Calculated properties

| Formula | System | Theory | Remark | Theoretical band gap [eV] |
|---|---|---|---|---|
| rutile modification of TiO₂ | P21/c film, (101) orientation, in-plane lattice interpolated 25% from unstrained toward RhO₂ | r2SCAN+rVV10 | not checked against measurements | 2.21 |